DFT results

Within GLLB-SC, ordered BeZnS$_{0.5}$Te$_{1.5}$ (Pmm2, orthorhombic) (remark: doubtful) is found to have an electron band mass of 0.27 m₀. Within r2SCAN, ordered In$_{0.25}$Al$_{0.75}$Sb$_{0.5}$As$_{0.5}$ (Amm2, orthorhombic) is found to have an electron band mass of 0.12 m₀. Within r2SCAN+rVV10, K4Pd2S3O3 (Cm) (remark: doubtful) is found to have an electron band mass of 2.99 m₀. Within r2SCAN+rVV10, ordered W$_{0.5}$Mo$_{0.5}$Te$_{0.5}$Se$_{1.5}$ (Pm, monoclinic) is found to have an electron band mass of 0.65 m₀.